BeZn2CdSeTe3 in Pm (under an applied pressure of 2 GPa) was studied in HSE12, where its volume equals 26.1 Å³/atom.